DFT results

Compound & Symmetry & System & Functional & Remark & Result \\
\hline
orthorhombic SrCa$_{2}$B$_{12}$O$_{21}$ & Pmn2$_{1}$, #31 & - & r²SCAN & - & G 126 GPa; Young modulus 295 GPa \\
Pt3Ga2Si4 & P4/mbm & (113) surface & r²SCAN & - & surface energy per unit area 1.16 J m⁻² \\
monoclinic TaWB$_{2}$(211) slab & C2/m, #12 & - & r²SCAN & - & adsorption energy of intact N$_{2}$ (r²SCAN) -0.77 eV \\
hexagonal Zr$_{2}$GeN & P6$_{3}$/mmc, #194 & face: (0 0 1), rich: N & r²SCAN & - & minimum surface energy among (001) terminations at the N-rich end of the chemical potential range 1.65 J m⁻²; (001) work function (most stable termination, N-rich limit) 5.21 eV \\
monoclinic Sr$_{3}$W$_{2}$O$_{9}$ & C2/c, #15 & - & HSE06 & - & calculated E$_{gap}$ 4.45 eV \\
orthorhombic FeTi$_{3}$TaO$_{10}$ & Imma, #74 & - & HSE06 & - & calculated direct band gap 2.22 eV; mass per unit volume 5.07 g/cm3; energy above the convex hull of competing phases 31 meV/atom \\
tetragonal KTl$_{4}$In$_{5}$Se$_{10}$(101) slab & I4/mcm, #140 & - & r2SCAN+rVV10 & - & surface energy per unit area 0.40 J m⁻² \\
tetragonal Mg$_{3}$Rh$_{6}$Ga$_{2}$Bi & I4/mmm, #139 & - & r²SCAN & - & enthalpy of formation -0.54 eV atom⁻¹ \\
monoclinic MnTi$_{2}$O$_{6}$ & P2$_{1}$/c, #14 & temperature: 1500, phases: crystal & r²SCAN & - & AIMD crystal volume at 1500 K 10.43 Å³ per atom \\
trigonal Ti$_{2}$NbBC$_{2}$O & P$\bar{3}$m1, #164 & - & r²SCAN & - & enthalpy of formation -1.36 eV atom⁻¹ \\
trigonal Sr$_{2}$ThAs$_{2}$Se & P$\bar{3}$m1, #164 & - & HSE06 & - & calculated E$_{gap}$ 1.20 eV \\
orthorhombic RbTcO$_{4}$ & Pbcn, #60 & - & HSE06 & - & calculated E$_{gap}$ 4.92 eV \\
orthorhombic Li$_{3}$Zn$_{2}$Be$_{2}$Al$_{3}$S$_{10}$ & Pna2$_{1}$, #33 & - & r2SCAN, without spin-orbit coupling, over all directions & - & CBM effective mass 0.42 m_0 \\
hexagonal Lu$_{2}$HfCO$_{2}$(10$\bar{1}$0) slab & P6$_{3}$/mmc, #194 & - & r²SCAN & - & surface energy per unit area 1.49 J m⁻² \\
trigonal Hf$_{4}$Sb$_{2}$N$_{3}$ & P$\bar{3}$m1, #164 & - & r²SCAN & - & enthalpy of formation -1.32 eV atom⁻¹ \\
Tl2Ir2O7 & P3121 & neutral O vacancy, O-rich & r²SCAN & - & ΔE$_{f}$ 1.92 eV \\
monoclinic Rb$_{8}$AuMo$_{8}$Sb$_{7}$O$_{48}$(111) slab & C2, #5 & - & r²SCAN & may be polar & surface energy per unit area 0.76 J m⁻² \\
triclinic LuBi$_{3}$O$_{6}$ & P$\bar{1}$, #2 & - & r2SCAN+U & - & B$_{0}$ 33 GPa \\
monoclinic In$_{23}$MoSe$_{30}$S$_{6}$ & Cm, #8 & - & r2SCAN+rVV10 & - & magnetic moment 0.00 μB/atom \\
monoclinic Ni$_{5}$Pd$_{7}$(40$\bar{3}$) slab & C2/m, #12 & - & r²SCAN & - & workfunction 4.68 eV \\
β-NaAlO$_{2}$ & - & - & r²SCAN & - & average volume per atom 12.3 Å³ per atom \\
orthorhombic ZnBeSe$_{2}$ & Pmc2$_{1}$, #26 & - & r²SCAN & - & G 40 GPa; Young modulus 101 GPa \\
trigonal Na$_{2}$Th$_{2}$In$_{2}$N & P$\bar{3}$m1, #164 & - & r2SCAN+rVV10 & - & mass per unit volume 6.61 g/cm3; E$_{coh}$ 4.11 eV atom⁻¹; DOS at E$_{F}$ 0.705 per eV per atom \\
PbBe2BPO7 & Pc & - & r²SCAN & - & B$_{0}$ 77 GPa \\